Task: estimate the r2SCAN+rVV10 result for a 5-layer stack of BN in Ab Bc Ca Ab Bc stacking (anion positions in capital letters, lowest atomic plane first).
Answer: a (fixed at the monolayer value) 2.498 angstrom, electrostatic potential jump from the vacuum below to the vacuum above 488.2 mV and vertical 2D polarization (up is positive) 4.323 pC/m

Task: estimate the r2SCAN+rVV10 result for a 4-monolayer-thick MoSe2 film with AbA BcB CaC BcB stacking order (anion positions in capital letters, lowest atomic plane first).
Answer: a (fixed at the monolayer value) 3.302 angstrom, electrostatic potential jump from the vacuum below to the vacuum above -49.7 mV and vertical 2D polarization (up is positive) -0.440 pC/m

Task: estimate the rev-vdW-DF2 result for a 4-layer-thick WS2 nanosheet with an AbA BcB CaC AcA stacking pattern (anion positions in capital letters, lowest atomic plane first) (remark: not checked against measurements).
Answer: a (fixed at the monolayer value) 3.170 angstrom, interlayer E_bind (per interface) 22.62 meV/Å^2, electrostatic potential jump from the vacuum below to the vacuum above -122.3 mV and vertical 2D polarization (up is positive) -1.083 pC/m

Task: estimate the r2SCAN+rVV10 result for a parallel bilayer of H-MoTe2 sliding from AbA BcB to AbA CaC stacking (under a vertical pressure of 2 GPa, sites lettered from the bottom, anions in capitals) (remark: not checked against measurements).
Answer: a (fixed at the monolayer value) 3.536 angstrom, change in the electrostatic potential step (top vacuum minus bottom vacuum) 161.5 mV, out-of-plane 2D switchable polarisation (magnitude of ΔPz/2) 0.715 pC/m, interlayer slip barrier 35.78 meV per unit cell, barrier height per unit area along the sliding path 3.304 meV/Å^2 and maximum interlayer shear stress 813 MPa